Computed values

At the PBE0-D3(BJ) level, the gas-phase reaction SiH3N(CH3)2 → SiHN(CH3)2 + H2 shows a TS imaginary mode frequency (absolute value) of 1230 cm^-1, a shortest Si-H distance in the transition state (breaking bond) of 1.523 Å, a longest Si-H distance in the transition state (breaking bond) of 1.685 Å and a TS distance of the nascent H–H bond of 1.17 angstrom. According to PBE0-D3(BJ), the gas-phase reaction Sn(OEt)2 → SnH(OEt) + MeCHO has a transition-state imaginary wavenumber (magnitude) of 296 cm^-1, a dTS(C-H), breaking bond of 1.952 angstrom, a dTS(Sn-O), breaking bond of 2.295 angstrom and a Sn-H distance of the forming bond at the TS of 1.840 angstrom. According to PBE0-D3(BJ), the gas-phase reaction Hf(nBu)Cl3 → HfHCl3 + C4H8 (C4H8: 1-butene) has a transition-state imaginary wavenumber (magnitude) of 175 cm^-1, a dTS(C-H), breaking bond of 1.859 angstrom, a dTS(Hf-C), breaking bond of 2.470 angstrom and a Hf-H distance of the forming bond at the TS of 1.841 angstrom. At the PBE0-D3(BJ) level, the gas-phase reaction Zr(OtBu)4 + NH3 → Zr(NH2)(OtBu)3 + tBuOH shows a transition-state imaginary wavenumber (magnitude) of 714 cm^-1, a dTS(N-H), breaking bond of 1.394 angstrom, a dTS(Zr-O), breaking bond of 2.246 angstrom, an O-H distance of the forming bond at the TS of 1.120 angstrom and a Zr-N distance of the forming bond at the TS of 2.262 angstrom. At the PBE0-D3(BJ) level, the gas-phase reaction MoCl5 + HF → MoFCl4 + HCl shows a transition-state imaginary wavenumber (magnitude) of 640 cm^-1, a dTS(F-H), breaking bond of 1.208 angstrom, a dTS(Mo-Cl), breaking bond of 2.597 angstrom, a Cl-H distance of the forming bond at the TS of 1.492 angstrom and a Mo-F distance of the forming bond at the TS of 2.055 angstrom. According to PBE0-D3(BJ), the gas-phase reaction BH2(tBu) → BH3 + Me2C=CH2 has a transition-state imaginary wavenumber (magnitude) of 473 cm^-1, a dTS(C-H), breaking bond of 1.742 angstrom, a dTS(B-C), breaking bond of 1.755 angstrom and a B-H distance of the forming bond at the TS of 1.235 angstrom. At the PBE0-D3(BJ) level, the gas-phase reaction MoCl4 + NH3 → MoCl3(NH2) + HCl shows a transition-state imaginary wavenumber (magnitude) of 437 cm^-1, a dTS(N-H), breaking bond of 1.633 angstrom, a dTS(Mo-Cl), breaking bond of 2.740 angstrom, a Cl-H distance of the forming bond at the TS of 1.371 angstrom and a Mo-N distance of the forming bond at the TS of 1.989 angstrom. At the PBE0-D3(BJ) level, the gas-phase reaction Zr(OtBu)4 + HF → ZrF(OtBu)3 + tBuOH shows a transition-state imaginary wavenumber (magnitude) of 130 cm^-1, a dTS(F-H), breaking bond of 1.059 angstrom, a dTS(Zr-O), breaking bond of 2.091 angstrom, an O-H distance of the forming bond at the TS of 1.305 angstrom and a Zr-F distance of the forming bond at the TS of 2.402 angstrom. According to PBE0-D3(BJ), the gas-phase reaction RuF3 + SiH4 → RuHF2 + SiH3F has a transition-state imaginary wavenumber (magnitude) of 265 cm^-1, a dTS(Si-H), breaking bond of 1.770 angstrom, a dTS(Ru-F), breaking bond of 2.027 angstrom, a Ru-H distance of the forming bond at the TS of 1.703 angstrom and a F-Si distance of the forming bond at the TS of 1.827 angstrom. According to PBE0-D3(BJ), the gas-phase reaction Si(NMe2)3(OiPr) → SiH(NMe2)3 + Me2CO has a transition-state imaginary wavenumber (magnitude) of 445 cm^-1, a dTS(C-H), breaking bond of 1.438 angstrom, a dTS(Si-O), breaking bond of 2.215 angstrom and a Si-H distance of the forming bond at the TS of 1.612 angstrom. At the PBE0-D3(BJ) level, the gas-phase reaction Mo(NtBu)2(StBu)2 + SiH4 → Mo(NtBu)2H(StBu) + SiH3(StBu) shows a transition-state imaginary wavenumber (magnitude) of 234 cm^-1, a dTS(Si-H), breaking bond of 1.673 angstrom, a dTS(Mo-S), breaking bond of 2.509 angstrom, a Mo-H distance of the forming bond at the TS of 1.880 angstrom and a S-Si distance of the forming bond at the TS of 2.352 angstrom. At the PBE0-D3(BJ) level, the gas-phase reaction TiCl3(OEt) → TiCl3(OH) + C2H4 shows a transition-state imaginary wavenumber (magnitude) of 1119 cm^-1, a dTS(C-H), breaking bond of 1.235 angstrom, a dTS(O-C), breaking bond of 2.192 angstrom and an O-H distance of the forming bond at the TS of 1.559 angstrom. According to PBE0-D3(BJ), the gas-phase reaction GaCl2(NHiPr) → GaHCl2 + HN=CMe2 has a transition-state imaginary wavenumber (magnitude) of 728 cm^-1, a dTS(C-H), breaking bond of 1.639 angstrom, a dTS(Ga-N), breaking bond of 1.954 angstrom and a Ga-H distance of the forming bond at the TS of 1.694 angstrom. At the PBE0-D3(BJ) level, the gas-phase reaction As(NEt2)3 → AsH(NEt2)2 + EtN=CHMe shows a transition-state imaginary wavenumber (magnitude) of 345 cm^-1, a dTS(C-H), breaking bond of 2.187 angstrom, a dTS(As-N), breaking bond of 2.102 angstrom and an As-H distance of the forming bond at the TS of 1.860 angstrom. According to PBE0-D3(BJ), the gas-phase reaction SiF2I2 → SiF2 + I2 has a TS imaginary mode frequency (absolute value) of 415 cm^-1, a shortest Si-I distance in the transition state (breaking bond) of 2.664 Å, a longest Si-I distance in the transition state (breaking bond) of 3.754 Å and a TS distance of the nascent I–I bond of 2.897 angstrom. At the PBE0-D3(BJ) level, the gas-phase reaction SiH2(CH3)2 → SiHCH3 + CH4 shows a TS imaginary mode frequency (absolute value) of 1220 cm^-1, a dTS(Si-C), breaking bond of 2.235 angstrom, a dTS(Si-H), breaking bond of 1.518 angstrom and a length of the forming C-H bond in the transition state of 1.497 angstrom. According to PBE0-D3(BJ), the gas-phase reaction Mo(O)HBr2 → MoOBr + HBr has a transition-state imaginary wavenumber (magnitude) of 856 cm^-1, a dTS(Mo-H), breaking bond of 2.687 angstrom, a dTS(Mo-Br), breaking bond of 2.526 angstrom and a Br-H distance of the forming bond at the TS of 1.476 angstrom. At the PBE0-D3(BJ) level, the gas-phase reaction Ga(NEt2) → GaH + EtN=CHMe shows a transition-state imaginary wavenumber (magnitude) of 175 cm^-1, a dTS(C-H), breaking bond of 2.021 angstrom, a dTS(Ga-N), breaking bond of 2.255 angstrom and a Ga-H distance of the forming bond at the TS of 1.727 angstrom. According to PBE0-D3(BJ), the gas-phase reaction ZrCp(OtBu)3 → ZrCp(OH)(OtBu)2 + Me2C=CH2 has a transition-state imaginary wavenumber (magnitude) of 1484 cm^-1, a dTS(C-H), breaking bond of 1.249 angstrom, a dTS(O-C), breaking bond of 2.169 angstrom and an O-H distance of the forming bond at the TS of 1.425 angstrom. At the PBE0-D3(BJ) level, the gas-phase reaction Co(dmap)2 + H2O → Co(OH)(dmap) + Hdmap (dmap: 1-dimethylamino-2-propoxo) shows a transition-state imaginary wavenumber (magnitude) of 357 cm^-1, a dTS(O-H), breaking bond of 1.304 angstrom, a dTS(Co-O), breaking bond of 2.125 angstrom, an O-H distance of the forming bond at the TS of 1.122 angstrom and a Co-O distance of the forming bond at the TS of 2.098 angstrom. At the PBE0-D3(BJ) level, the gas-phase reaction SnH3(OtBu) → SnH2 + tBuOH shows a transition-state imaginary wavenumber (magnitude) of 1399 cm^-1, a dTS(Sn-H), breaking bond of 1.776 angstrom, a dTS(Sn-O), breaking bond of 2.143 angstrom and an O-H distance of the forming bond at the TS of 1.471 angstrom. According to PBE0-D3(BJ), the gas-phase reaction AsH3 + HF → AsH2F + H2 has a transition-state imaginary wavenumber (magnitude) of 1387 cm^-1, a dTS(F-H), breaking bond of 1.219 angstrom, a dTS(As-H), breaking bond of 1.898 angstrom, a TS H-H distance (new bond) of 0.950 angstrom and an As-F distance of the forming bond at the TS of 2.102 angstrom. At the PBE0-D3(BJ) level, the gas-phase reaction NbEt5 + NH3 → NbEt4(NH2) + C2H6 shows a transition-state imaginary wavenumber (magnitude) of 1349 cm^-1, a dTS(N-H), breaking bond of 1.321 angstrom, a dTS(Nb-C), breaking bond of 2.469 angstrom, a C-H distance of the forming bond at the TS of 1.383 angstrom and a Nb-N distance of the forming bond at the TS of 2.198 angstrom. At the PBE0-D3(BJ) level, the gas-phase reaction Ir(acac)(cod) → Ir(CH3)(cod) + CH3C(O)CHCO (acac: acetylacetonate, cod: 1,5-cyclooctadiene) (remark: a bond opens before this saddle, over an unknown barrier) shows a TS imaginary mode frequency (absolute value) of 373 cm^-1, a r‡(C–C), breaking bond of 1.878 angstrom, a dTS(Ir-O), breaking bond of 2.05 angstrom and a length of the forming Ir-C bond in the transition state of 2.159 angstrom. According to PBE0-D3(BJ), the gas-phase reaction RuF3 + H2 → RuHF2 + HF has a transition-state imaginary wavenumber (magnitude) of 1057 cm^-1, an interatomic distance of the breaking hydrogen-hydrogen bond in the transition structure of 1.058 angstrom, a dTS(Ru-F), breaking bond of 2.056 angstrom, a F-H distance of the forming bond at the TS of 1.169 angstrom and a Ru-H distance of the forming bond at the TS of 1.760 angstrom. According to PBE0-D3(BJ), the gas-phase reaction AlH2Br → AlH + HBr has a transition-state imaginary wavenumber (magnitude) of 467 cm^-1, a dTS(Al-H), breaking bond of 1.764 angstrom, a dTS(Al-Br), breaking bond of 2.817 angstrom and a Br-H distance of the forming bond at the TS of 1.682 angstrom. According to PBE0-D3(BJ), the gas-phase reaction Zn(iPr)Cl → ZnHCl + propene has a transition-state imaginary wavenumber (magnitude) of 899 cm^-1, a dTS(C-H), breaking bond of 1.652 angstrom, a dTS(Zn-C), breaking bond of 2.061 angstrom and a Zn-H distance of the forming bond at the TS of 1.671 angstrom. At the PBE0-D3(BJ) level, the gas-phase reaction SiF3(NHMe) → SiHF3 + HN=CH2 shows a transition-state imaginary wavenumber (magnitude) of 806 cm^-1, a dTS(C-H), breaking bond of 1.880 angstrom, a dTS(Si-N), breaking bond of 1.828 angstrom and a Si-H distance of the forming bond at the TS of 1.642 angstrom. At the PBE0-D3(BJ) level, the gas-phase reaction TaH5 + H2O → TaH4(OH) + H2 shows a transition-state imaginary wavenumber (magnitude) of 1183 cm^-1, a dTS(O-H), breaking bond of 1.231 angstrom, a dTS(Ta-H), breaking bond of 1.894 angstrom, a TS H-H distance (new bond) of 1.027 angstrom and a Ta-O distance of the forming bond at the TS of 2.114 angstrom. According to PBE0-D3(BJ), the gas-phase reaction SnMe3(O2CH) → SnHMe3 + CO2 has a transition-state imaginary wavenumber (magnitude) of 342 cm^-1, a dTS(C-H), breaking bond of 1.321 angstrom, a dTS(Sn-O), breaking bond of 2.502 angstrom and a Sn-H distance of the forming bond at the TS of 1.961 angstrom. At the PBE0-D3(BJ) level, the gas-phase reaction Zr(NMe2)4 + H2O → Zr(NMe2)3(OH) + HNMe2 shows a transition-state imaginary wavenumber (magnitude) of 294 cm^-1, a dTS(O-H), breaking bond of 1.083 angstrom, a dTS(Zr-N), breaking bond of 2.226 angstrom, a N-H distance of the forming bond at the TS of 1.475 angstrom and a Zr-O distance of the forming bond at the TS of 2.382 angstrom. According to PBE0-D3(BJ), the gas-phase reaction RhHI2 → RhI + HI (remark: a ground state's spin is unsure) has a transition-state imaginary wavenumber (magnitude) of 598 cm^-1, a dTS(Rh-H), breaking bond of 2.478 angstrom, a dTS(Rh-I), breaking bond of 2.575 angstrom and an I-H distance of the forming bond at the TS of 1.644 angstrom.